At the DFT-r2SCAN level, Ni₆Ge₂Si (P-6) shows a mean atomic volume of 11.4 A^3/atom. According to TM, TaW₂Mo (Immm) (at 16 gigapascals) has a DOS within ~0.2 eV of EF of 0.373 states/eV per atom and an average electron speed at the Fermi level of 8.084 10⁵ m/s.